Q: What does GGA-PBEsol give for Ni2WSn intermetallic in Fm-3m (lattice fixed to that of Ni2MnSn)?
A: The density of states within about 0.2 eV of the Fermi level is 1.056 states/eV per atom, the mean Fermi velocity is 2.871 10⁵ m/s and the largest spin moment on one atom is 0.000 μB.

Task: estimate the GGA-PBE result for ZrNiAl intermetallic in P-62m ((11-20) plane strained biaxially by +1%).
Answer: density of states within about 0.2 eV of the Fermi level 0.559 states/eV per atom, energy relative to the unstrained cell 2.032 meV/atom and mean in-plane stress, positive in tension 2.056 GPa

Q: What does RPBE give for nickel boride (NiB) in P6_3/mmc?
A: The density of states within about 0.2 eV of the Fermi level is 0.565 states/eV per atom and the mean Fermi velocity is 3.737 10⁵ m/s.

Task: estimate the DFT-LDA result for Ga3AlN3P in P3m1 (applied [0001]–[1-100] shear of +4.5%).
Answer: density of states within about 0.2 eV of the Fermi level 0.056 states/eV per atom, energy relative to the unstrained cell 5.320 meV/atom and shear stress 2.894 GPa

Task: estimate the DFT-LDA result for nickel telluride (Ni3Te2) in P2_1/m ((001) plane strained biaxially by +1%, remaining dimensions unchanged).
Answer: density of states within about 0.2 eV of the Fermi level 0.831 states/eV per atom

Task: estimate the GGA-PBE result for AgAu3Cu2Sn2 intermetallic in Pm ((001) plane strained biaxially by +3%).
Answer: density of states within about 0.2 eV of the Fermi level 0.327 states/eV per atom, energy relative to the unstrained cell 8.248 meV/atom and mean in-plane stress, positive in tension 2.170 GPa

Task: estimate the GGA-PBEsol result for WGeO4 in Cmmm.
Answer: density of states within about 0.2 eV of the Fermi level 0.285 states/eV per atom

Q: What does GGA-PBE give for corundum-type Ti2O3 in R-3c (uniaxial strain ε = +1% along [0001]) (remark: doubtful)?
A: The density of states within about 0.2 eV of the Fermi level is 0.456 states/eV per atom.

Q: What does GGA-PBEsol give for tin silicide (SnSi2) in P3m1 (lattice fixed to that of GeSi2)?
A: The density of states within about 0.2 eV of the Fermi level is 0.113 states/eV per atom.

Task: estimate the revPBE result for Pb2BiNbO6 in P4/mmm (on the lattice of Ba2BiNbO6).
Answer: density of states within about 0.2 eV of the Fermi level 0.119 states/eV per atom

Q: What does GGA-PBE give for ordered Hf0.75Zr0.25N in I4/mmm ((110) plane strained biaxially by +2.4%)?
A: The density of states within about 0.2 eV of the Fermi level is 0.323 states/eV per atom, the energy relative to the unstrained cell is 20.05 meV/atom and the mean in-plane stress, positive in tension is 11.16 GPa.

Q: What does PBE+D3(BJ) give for tin titanium selenide (SnTiSe4) in P-3m1 (lattice fixed to that of SnGeSe4)?
A: The density of states within about 0.2 eV of the Fermi level is 0.210 states/eV per atom.

Task: estimate the rSCAN result for Ti2CN in R-3m.
Answer: density of states within about 0.2 eV of the Fermi level 0.323 states/eV per atom

Task: estimate the DFT-LDA result for ordered Hf0.5Ti0.5Si in Pmc2_1 ((001) plane strained biaxially by +2%).
Answer: density of states within about 0.2 eV of the Fermi level 0.295 states/eV per atom

Task: estimate the LDA (VWN) result for PdPtGe2 in Pmn21.
Answer: density of states within about 0.2 eV of the Fermi level 0.284 states/eV per atom

Q: What does DFT-LDA give for Si2CGe in P3m1 (uniaxial strain ε = -3.6% along [0001])?
A: The density of states within about 0.2 eV of the Fermi level is 0.193 states/eV per atom, the mean Fermi velocity is 5.014 10⁵ m/s, the energy relative to the unstrained cell is 17.95 meV/atom and the uniaxial stress, positive in tension is -11.46 GPa.